First-principles data

| crystal | system | theory | remark | net s spin on the atom (in its PAW sphere) [electrons] | net p spin on the atom (in its PAW sphere) [electrons] | net d spin on the atom (in its PAW sphere) [electrons] |
|---|---|---|---|---|---|---|
| amorphous InGaZnO4 with a low mass density of 4.75 g cm⁻³ | In atom (neighbours O at 2.08, 2.11, 2.27 and 2.39 Å; nearest metal Ga at 3.07 Å; 2.01 Å from the defect) with the most spin in its sphere at an O vacancy (charge +1; the missing O was bonded to 3 In and 1 Ga; nearest metals In at 2.0 Å, In at 2.3 Å, In at 2.5 Å, Ga at 2.7 Å and Zn at 3.5 Å) | r2SCAN | a learned potential made the glass; this form is never the stable one in HSE06 | 0.120 | 0.071 | 0.004 |